We ran r²SCAN on CsBeVS3 in C2221, #20 and found that its enthalpy of formation is -1.20 eV per atom.